When La2FeAlO6 (P4/mmm) is calculated with DFT (r2SCAN), the near-Fermi-level density of states (DOS, window half-width ≈ 0.2 eV) is 0.098 states/eV per atom and the spin polarization ratio near the Fermi energy is -42.96 %.
We ran revPBE+D3(BJ) on tetragonal Ag1 Ga1 O2 (I4̄2d) (remark: doubtful) and found that its near-Fermi-level density of states (DOS, window half-width ≈ 0.2 eV) is 0.025 states/eV per atom.
When rhombohedral Cu1 Zr1 (R3̄m) is calculated with revPBE, the near-Fermi-level density of states (DOS, window half-width ≈ 0.2 eV) is 1.120 states/eV per atom, the mean carrier speed at the Fermi energy is 3.848 10⁵ m/s and the energy per atom referenced to the Cm structure is 299.2 meV/atom.
We ran WC on PdCoOS (R3m) (remark: doubtful) and found that its near-Fermi-level density of states (DOS, window half-width ≈ 0.2 eV) is 0.377 states/eV per atom.
When rhombohedral Hf1 N5 Ti2 V2 (R3m) is calculated with rev-vdW-DF2, the near-Fermi-level density of states (DOS, window half-width ≈ 0.2 eV) is 0.593 states/eV per atom.
We ran DFT (r2SCAN) on hexagonal Hg1 Pb1 Se2 (P6̄m2) and found that its near-Fermi-level density of states (DOS, window half-width ≈ 0.2 eV) is 0.138 states/eV per atom.
We ran DFT (r2SCAN) on Ru2GaBi (P21) and found that its near-Fermi-level density of states (DOS, window half-width ≈ 0.2 eV) is 0.623 states/eV per atom.
When AuGaO2 (P63/mmc) is calculated with PW91 (remark: doubtful), the near-Fermi-level density of states (DOS, window half-width ≈ 0.2 eV) is 0.051 states/eV per atom.
When orthorhombic Ge1 Nb1 Si1 Ti1 (Pmmm) (10 GPa) is calculated with optB88-vdW, the near-Fermi-level density of states (DOS, window half-width ≈ 0.2 eV) is 0.576 states/eV per atom and the mean carrier speed at the Fermi energy is 4.816 10⁵ m/s.
We ran rVV10 on hexagonal Nb1 S4 Sn1 (P6̄m2) and found that its near-Fermi-level density of states (DOS, window half-width ≈ 0.2 eV) is 0.601 states/eV per atom.
We ran LAK on tetragonal Au2 O4 Pb1 Pd1 (I4̄m2) and found that its near-Fermi-level density of states (DOS, window half-width ≈ 0.2 eV) is 0.318 states/eV per atom.
When tetragonal Al3 Mo1 (P4/mmm) is calculated with PBEsol+SOC, the near-Fermi-level density of states (DOS, window half-width ≈ 0.2 eV) is 0.552 states/eV per atom and the mean carrier speed at the Fermi energy is 5.494 10⁵ m/s.